First-principles data

Formula  Space group  Case  Method  Remark  E_surf [J/m²]
(100) AuZr₈ surface  I4/mmm, No. 139  14.3 Å thick film  r²SCAN+SOC  doubtful: it includes the strain energy of another functional's geometry  1.80
(110) AuZr₃C surface  Cmcm, No. 63  9.7 Å thick film  DFT-HSE06  doubtful: it includes the strain energy of another functional's geometry  2.12
(100) PtTa₅ surface  C2/m, No. 12  9.6 Å thick film  DFT-HSE06  doubtful: it includes the strain energy of another functional's geometry  3.74
(112̄0) Ga₄YbMg surface  P6̄m2, No. 187  6.5 Å thick film  DFT-HSE06  doubtful: it includes the strain energy of another functional's geometry  0.89